When C₇H₁₀O₅ (P1) is calculated with MACE-MPA-0+D3(BJ) (machine-learned potential), the lowest optical phonon at the zone centre (negative if imaginary) is 74.22 cm⁻¹.
We ran PET-OMat-S (machine-learned potential) on In₂PAs (P3̄m1) and found that its lowest optical phonon at the zone centre (negative if imaginary) is 14.38 cm⁻¹.
When Mo₂Ag₂CoAl₃ (P4mm) is calculated with EAM (force field), the lowest optical phonon at the zone centre (negative if imaginary) is 94.49 cm⁻¹.
We ran PBEsol on HgZn₃Se₂Te₂ (Pmm2) and found that its lowest optical phonon at the zone centre (negative if imaginary) is 23.40 cm⁻¹.